DFT results

| Crystal | Symmetry | Case | Method | Result | experiment |
|---|---|---|---|---|---|
| ThOCl | R-3m | - | r2SCAN+rVV10 | density 7.18 g/cm³; energy above competing phases 36 meV/atom; cohesive energy 6.69 eV/atom | - |
| cobalt diantimonide | Pa-3 | - | PBE | density 8.16 g/cm³; energy above competing phases 154 meV/atom; cohesive energy 3.48 eV/atom; states at Fermi level 1.05 per eV per atom | CoSb2 (P21/c): density = 8.34 g/cm³ (300 K) |
| tetragonal rubidium hexaiodotellurate(IV) | - | - | r²SCAN | density 4.35 g/cm³; energy above competing phases -47 meV/atom; cohesive energy 2.15 eV/atom | - |
| lithium orthotitanate | Fmm2 | - | r²SCAN | density 2.56 g/cm³; energy above competing phases 44 meV/atom; cohesive energy 5.03 eV/atom | - |
| LaRu3B2 | P6/mmm | - | r²SCAN | density 9.46 g/cm³; energy above competing phases 50 meV/atom; cohesive energy 6.31 eV/atom; states at Fermi level 0.62 per eV per atom | - |
| rock-salt zirconium monosulfide | - | - | PBE | density 5.73 g/cm³; energy above competing phases 270 meV/atom; cohesive energy 6.02 eV/atom; states at Fermi level 0.69 per eV per atom | - |
| CeRu4Si4 | I4/mmm | - | r²SCAN | density 8.15 g/cm³; energy above competing phases -8 meV/atom; cohesive energy 6.14 eV/atom; states at Fermi level 0.49 per eV per atom | - |
| Cs3BiCl6 | I4/m | - | r2SCAN+rVV10 | density 3.55 g/cm³; energy above competing phases 47 meV/atom; cohesive energy 3.20 eV/atom | Cs3BiCl6 (C2/c): density = 3.64 g/cm³ (298 K) |
| Sc3BeAl3Si2 | P-62m | - | r²SCAN | density 3.15 g/cm³; energy above competing phases 20 meV/atom; cohesive energy 4.59 eV/atom; states at Fermi level 0.42 per eV per atom | - |
| TlAsO3 | R-3 | - | r²SCAN | density 5.88 g/cm³; energy above competing phases 34 meV/atom; cohesive energy 3.91 eV/atom | - |
| Li4AuGa | I4/mcm | non-spin-polarized | r2SCAN+rVV10 | density 4.57 g/cm³; cohesive energy 2.49 eV/atom; states at Fermi level 0.343 per eV per atom | - |
| MgBe2N2 | P-3m1 | - | r²SCAN | density 3.09 g/cm³; energy above competing phases -93 meV/atom; cohesive energy 4.99 eV/atom | - |
| Hf2Nb3Ir3 | P63/mcm | - | r²SCAN | density 14.12 g/cm³; cohesive energy 7.11 eV/atom; states at Fermi level 1.018 per eV per atom | - |
| ScZn12 | I4/mmm | - | PBE | density 6.90 g/cm³; energy above competing phases -6 meV/atom; cohesive energy 1.47 eV/atom; states at Fermi level 0.21 per eV per atom | - |
| cesium trifluorostannate | P213 | - | r2SCAN+rVV10 | density 3.99 g/cm³; cohesive energy 4.04 eV/atom | - |
| HoScO2Cl2 | P21/m | - | r2SCAN+rVV10 | density 5.33 g/cm³ | - |
| MnCrVO6 | P-1 | - | r2SCAN+U | density 4.13 g/cm³ | - |
| CaFe2ZrO6 | C2/c | - | r²SCAN | density 4.33 g/cm³; cohesive energy 6.03 eV/atom | - |
| AgCrF5 | P2/m | - | r2SCAN+U | density 4.29 g/cm³; energy above competing phases 32 meV/atom | - |
| KGaGeAs2 | P63mc | - | r²SCAN | density 4.34 g/cm³; cohesive energy 3.10 eV/atom | - |
| Sr2CrOsO6 | P21/m | - | r2SCAN+U | density 7.15 g/cm³; energy above competing phases 28 meV/atom | - |
| ordered Na1.5Li0.5O | Ibam | - | r²SCAN | density 2.25 g/cm³; cohesive energy 3.20 eV/atom | - |
| BiCdO2I | P4/mmm | - | r2SCAN+rVV10 | density 7.83 g/cm³; energy above competing phases 30 meV/atom; cohesive energy 3.36 eV/atom | - |
| Ba2Be3O5 | P321 | - | r²SCAN | density 4.62 g/cm³; cohesive energy 5.88 eV/atom | - |
| lanthanum metaborate | P63 | - | r²SCAN | density 4.91 g/cm³; energy above competing phases 128 meV/atom; cohesive energy 6.81 eV/atom | LaB3O6 (monoclinic, C2/c): density = 4.18 g/cm³ (single crystal) |
| Ca2TiO4 | I4/mmm | - | r²SCAN | density 3.69 g/cm³; energy above competing phases 39 meV/atom | - |
| CsYZn3Se5 | R3m | - | r²SCAN | density 5.09 g/cm³; energy above competing phases 52 meV/atom; cohesive energy 3.47 eV/atom | - |
| LuInN2 | R-3m | - | r²SCAN | density 10.16 g/cm³; energy above competing phases 93 meV/atom; cohesive energy 5.07 eV/atom | - |
| Tl2SrTa2O7 | C2/m | - | r2SCAN+rVV10 | density 9.06 g/cm³; energy above competing phases -16 meV/atom; cohesive energy 6.31 eV/atom | - |
| LiRhSiO4 | P4122 | - | r²SCAN | density 5.15 g/cm³; energy above competing phases 68 meV/atom; cohesive energy 5.37 eV/atom | - |
| CaAu2O4 | I41/a | - | r2SCAN+rVV10 | density 9.24 g/cm³; energy above competing phases -219 meV/atom; cohesive energy 4.31 eV/atom | - |
| NaLi2Ba3F9 | P63/mmc | - | r²SCAN | density 5.16 g/cm³; energy above competing phases 35 meV/atom; cohesive energy 4.94 eV/atom | - |